| compound | theory | remark | result |
|---|---|---|---|
| a-HfO2 covered by Sc3Al | r2SCAN with HSE06 band edges | a learned potential made the glass; doubtful | Schottky barrier Φp 4.50 eV |
| CaRu on amorphous Al2O3 | r2SCAN with HSE06 band edges | a learned potential made the glass; doubtful | Schottky barrier Φp 5.08 eV |
| a-TiO2 gate dielectric on 4H-SiC | r2SCAN with hybrid band edges | a learned potential made the glass | hole tunneling barrier 1.80 eV |
| a-Hf0.6Ti0.4O2 gate dielectric on 4H-SiC | r2SCAN with hybrid band edges | a learned potential made the glass | hole tunneling barrier 1.97 eV |
| a-InPO4 gate dielectric on GaN | r2SCAN with hybrid band edges | a learned potential made the glass | hole tunneling barrier 1.97 eV |
| a-HfO2 covered by Ca3Ba | r2SCAN with HSE06 band edges | a learned potential made the glass; doubtful | Schottky barrier Φp 4.58 eV |
| Hf3Bi on amorphous HfO2 | r2SCAN with HSE06 band edges | a learned potential made the glass; doubtful | Schottky barrier Φp 4.48 eV |
| amorphous Ta0.7Sc0.3O1.6N0.4 on GaN | r2SCAN with hybrid band edges | a learned potential made the glass | hole tunneling barrier 0.209 eV |
| PtSi3 on amorphous HfO2 | r2SCAN with HSE06 band edges | a learned potential made the glass; doubtful | Schottky barrier Φp 4.07 eV |
| a-Al2O3 covered by LaTa | r2SCAN with HSE06 band edges | a learned potential made the glass; doubtful | Schottky barrier Φp 4.98 eV |
| a-Hf2Y2O7 gate dielectric on 4H-SiC | r2SCAN with hybrid band edges | a learned potential made the glass | hole tunneling barrier 2.52 eV |
| a-HfO2 covered by AlNi | r2SCAN with HSE06 band edges | a learned potential made the glass; doubtful | Schottky barrier Φp 4.07 eV |
| Pt2Si(101)/Bi2O2Te(101) contact | r2SCAN+rVV10 with HSE06 band edges | this method failed a lab check: a barrier's change between two metals on one substrate | Schottky barrier Φp 0.555 eV |
| Ga3Ba on amorphous HfO2 | r2SCAN with HSE06 band edges | a learned potential made the glass; doubtful | Schottky barrier Φp 4.59 eV |
| a-Ti0.9Al0.1O1.42N0.35 gate dielectric on GaN | r2SCAN with hybrid band edges | a learned potential made the glass | hole tunneling barrier 0.0940 eV |
| a-Sc0.7Nb0.3O1.8 gate dielectric on 4H-SiC | r2SCAN with hybrid band edges | a learned potential made the glass | hole tunneling barrier 2.31 eV |
| a-ZrO2 covered by Zr | r2SCAN with HSE06 band edges | a learned potential made the glass; doubtful | Schottky barrier Φp 4.25 eV |
| a-Al2O3 covered by Hf3Fe | r2SCAN with HSE06 band edges | a learned potential made the glass; doubtful | Schottky barrier Φp 4.72 eV |
| a-Sc0.6Al0.4O0.91N0.39 gate dielectric on GaN | r2SCAN with hybrid band edges | a learned potential made the glass | hole tunneling barrier -0.0310 eV |
| a-HfO2 covered by Hf3Pt | r2SCAN with HSE06 band edges | a learned potential made the glass; doubtful | Schottky barrier Φp 4.47 eV |
| a-ZrO2 covered by NiSb | r2SCAN with HSE06 band edges | a learned potential made the glass; doubtful | Schottky barrier Φp 3.20 eV |
| TaP(101)/Pb2ZrTiO6(100) [perovskite (110)] contact | r2SCAN+rVV10 with HSE06 band edges | this method failed a lab check: a barrier's change between two metals on one substrate | Schottky barrier Φp 2.74 eV |
| a-HfSiO4 covered by Os3Ni | r2SCAN with HSE06 band edges | a learned potential made the glass; doubtful | Schottky barrier Φp 4.12 eV |
| monolayer PbI2 on In(101) | r2SCAN+rVV10 with HSE06 band edges | this method failed a lab check: a barrier's change between two contacts, against spectra | Schottky barrier Φp 2.84 eV |
| Ac(100)/Pb2ZrTiO6(110) [perovskite (100)] contact | r2SCAN+rVV10 with HSE06 band edges | this method failed a lab check: a barrier's change between two metals on one substrate | Schottky barrier Φp 3.44 eV |
| a-Al2O3 covered by AgTi | r2SCAN with HSE06 band edges | a learned potential made the glass; doubtful | Schottky barrier Φp 4.56 eV |
| a-Ge0.9Si0.1O1.22N0.52 gate dielectric on GaN | r2SCAN with hybrid band edges | a learned potential made the glass | hole tunneling barrier 0.903 eV |
| NbB2(10-11)/PdSe2(001) contact | r2SCAN+rVV10 with HSE06 band edges | this method failed a lab check: a barrier's change between two metals on one substrate | Schottky barrier Φp 0.224 eV |
| a-SiO2 covered by Hf3Ta | r2SCAN with HSE06 band edges | a learned potential made the glass; doubtful | Schottky barrier Φp 5.53 eV |
| amorphous Nb1O1.82N0.45 on 4H-SiC | r2SCAN with hybrid band edges | a learned potential made the glass | hole tunneling barrier 1.32 eV |
| a-AlScO3 gate dielectric on 4H-SiC | r2SCAN with hybrid band edges | a learned potential made the glass | hole tunneling barrier 2.31 eV |
| a-SiO2 covered by CoLa | r2SCAN with HSE06 band edges | a learned potential made the glass; doubtful | Schottky barrier Φp 6.33 eV |